r2SCAN+rVV10 predicts that Pb3Cd2S5 in I4/mmm has an orientationally averaged effective hole mass (harmonic average) of 0.240 m_e.
r²SCAN gives Sc3GaAl4N8 in Cm (+1% equibiaxial strain in (010)) (remark: doubtful) an orientationally averaged effective hole mass (harmonic average) of 1.258 m_e.
r²SCAN predicts that CaSnCd2O4 in Aem2 has an orientationally averaged effective hole mass (harmonic average) of 0.385 m_e.
r²SCAN gives CrPtF6 in P-1 (with the lattice vectors of CuPtF6) an orientationally averaged effective hole mass (harmonic average) of 2.091 m_e, a Voigt–Reuss–Hill shear modulus of 29.09 GPa, a Young's modulus E in the Hill approximation of 73.54 GPa, a maximum local spin moment of 2.442 μ_B, a Poisson's ratio (Voigt–Reuss–Hill average) of 0.264 and a longitudinal sound velocity v_l (polycrystalline) of 3.829 km s⁻¹.
PBEsol+D3 gives PbCaSn2O6 in P4/mmm (remark: doubtful) an orientationally averaged effective hole mass (harmonic average) of 1.411 m_e.
HISS predicts that C6H8N2O2Se in P21/c (on the lattice of C6H8N2O2S) (remark: doubtful) has an orientationally averaged effective hole mass (harmonic average) of 4.328 m_e.
HSE gives AgBC4N4 in P-43m (+1.6% uniaxial strain along [001]) (remark: doubtful) an orientationally averaged effective hole mass (harmonic average) of 4.875 m_e.
mBJ predicts that wolframite InTaO4 (-1% equibiaxial strain in (010)) has an orientationally averaged effective hole mass (harmonic average) of 2.386 m_e.